First-principles data

[PBEsol+DMFT] ilmenite-type lithium niobate (R-3): largest local d moment surviving at long times in the paramagnet = 0.000 Bohr magnetons, largest instantaneous d-shell magnetic moment = 1.366 Bohr magnetons